DFT results

Q: What does r2SCAN+rVV10 give for CuMgO2 [C2/m]?
A: The magnetic moment is 0.00 μ_B/atom.

Q: What does BEEF-vdW, on RPBE's structures give for the (0001) surface of Nb7Ni6 [R-3m]?
A: The BEEF-vdW hydrogen adsorption energy E$_{ads}$ is -0.74 eV, the OH adsorption energy (BEEF-vdW) is -1.79 eV and the BEEF-vdW adsorption energy of H relative to that of OH is 1.05 eV.